DFT results

r2SCAN+rVV10 gives C6H12MgO14P2 (P-1) an electrons per atom (filled shells, H 1s) of 0.5, a band centre from the valence band top (filled shells, H 1s) of -6.72 eV, an electrons per atom (filled shells, C 2p) of 2.5, a band centre from the valence band top (filled shells, C 2p) of -4.76 eV, an electrons per atom (filled shells, P 3p) of 1.1 and a band centre from the valence band top (filled shells, P 3p) of -5.75 eV.
DFT (r2SCAN) gives In₃AuO₆ (P1̄) an electrons per atom (filled shells, O 2p) of 4.9 and a band centre from the valence band top (filled shells, O 2p) of -2.54 eV.
DFT (r2SCAN) gives Zr₂HfSc₅ (Pbam) an electrons per atom (filled shells, Sc 3d) of 1.8, a band centre from the Fermi level (filled shells, Sc 3d) of -0.97 eV, an electrons per atom (filled shells, Hf 5d) of 3.2, a band centre from the Fermi level (filled shells, Hf 5d) of -1.15 eV, an electrons per atom (filled shells, Zr 4d) of 3.3 and a band centre from the Fermi level (filled shells, Zr 4d) of -1.02 eV.
r2SCAN+U predicts that WLa₂NaO₆ (P2₁/c) has an electrons per atom (filled shells, O 2p) of 4.9 and a band centre from the valence band top (filled shells, O 2p) of -4.09 eV.
DFT (r2SCAN) predicts that V₄RhS₈ (P1̄) has an electrons per atom (filled shells, Rh 4d) of 7.8, a band centre from the Fermi level (filled shells, Rh 4d) of -3.33 eV, an electrons per atom (filled shells, V 3d) of 3.7, a band centre from the Fermi level (filled shells, V 3d) of -2.45 eV, an electrons per atom (filled shells, S 3p) of 4.5 and a band centre from the Fermi level (filled shells, S 3p) of -3.72 eV.
DFT (r2SCAN) gives Rh₆CaSb₃As (P6̄m2) an electrons per atom (filled shells, As 4s) of 1.6, a band centre from the Fermi level (filled shells, As 4s) of -12.66 eV, an electrons per atom (filled shells, As 4p) of 3.3 and a band centre from the Fermi level (filled shells, As 4p) of -5.44 eV.
DFT (r2SCAN) predicts that CoLa₂PN (P2₁/m) has an electrons per atom (filled shells, La 5d) of 1.9, a band centre from the Fermi level (filled shells, La 5d) of -2.57 eV, an electrons per atom (filled shells, La 4f) of 0.2, a band centre from the Fermi level (filled shells, La 4f) of -2.04 eV, an electrons per atom (filled shells, Co 3d) of 7.8 and a band centre from the Fermi level (filled shells, Co 3d) of -1.97 eV.
DFT (r2SCAN) predicts that BiZnPd₂ (P4/mmm) has an electrons per atom (filled shells, Bi 6p) of 3.2 and a band centre from the Fermi level (filled shells, Bi 6p) of -3.79 eV.
DFT (r2SCAN) predicts that RaReH9 (P63/mmc) has an electrons per atom (filled shells, Re 5d) of 6.0, a band centre from the valence band top (filled shells, Re 5d) of -1.56 eV, an electrons per atom (filled shells, H 1s) of 1.2 and a band centre from the valence band top (filled shells, H 1s) of -1.57 eV.
DFT (r2SCAN) gives GaIn₂Ba₆ (P4₂/mnm) an electrons per atom (filled shells, Ba 5p) of 6.0, a band centre from the Fermi level (filled shells, Ba 5p) of -14.38 eV, an electrons per atom (filled shells, In 5s) of 1.7, a band centre from the Fermi level (filled shells, In 5s) of -4.89 eV, an electrons per atom (filled shells, In 5p) of 3.3 and a band centre from the Fermi level (filled shells, In 5p) of -0.82 eV.
DFT (r2SCAN) gives Ni2ZrSn (Fm-3m) an electrons per atom (filled shells, Ni 3d) of 8.9, a band centre from the Fermi level (filled shells, Ni 3d) of -1.96 eV, an electrons per atom (filled shells, Zr 4d) of 3.3, a band centre from the Fermi level (filled shells, Zr 4d) of -2.89 eV, an electrons per atom (filled shells, Sn 5s) of 1.3 and a band centre from the Fermi level (filled shells, Sn 5s) of -8.80 eV.
r2SCAN+rVV10 gives PbInBaH (P3m1) an electrons per atom (filled shells, Pb 6s) of 1.5, a band centre from the valence band top (filled shells, Pb 6s) of -8.64 eV, an electrons per atom (filled shells, Pb 6p) of 3.3, a band centre from the valence band top (filled shells, Pb 6p) of -1.91 eV, an electrons per atom (filled shells, H 1s) of 1.3 and a band centre from the valence band top (filled shells, H 1s) of -4.41 eV.